Calculated properties

Compound	Symmetry	Theory	Remark	Formation energy referenced to the Cm phases of Ag4SiGeSe6 and Ag4SiGeS6 [meV per atom]
ordered Ag2Si0.5Ge0.5SeS2	Cm, monoclinic	LDA	doubtful: it includes the strain energy of another functional's geometry	-16.88
ordered Ag2Si0.5Ge0.5Se0.5S2.5	Cm, monoclinic	AM05	doubtful: it includes the strain energy of another functional's geometry	-5.952